DFT results

BaCu4VO(PO4)4 (P4212)
functional: r2SCAN+U
⟨V_Bader⟩(Ba): 24.1 Å3
⟨V_Bader⟩(Cu): 10.9 Å3
⟨V_Bader⟩(V): 8.0 Å3
⟨V_Bader⟩(P): 2.7 Å3
⟨V_Bader⟩(O): 14.2 Å3

Cs2LiYF6 (Fm-3m)
functional: r²SCAN
⟨V_Bader⟩(Cs): 30.5 Å3
⟨V_Bader⟩(Li): 3.7 Å3
⟨V_Bader⟩(Y): 12.1 Å3
⟨V_Bader⟩(F): 15.6 Å3